DFT results

## Al₅Sb₃Se₃ in Pmm2, +1.6% uniaxial strain parallel to [010]
SevenNet-l3i5 (machine-learned potential) results
volume per atom: 29.7 Å³ per atom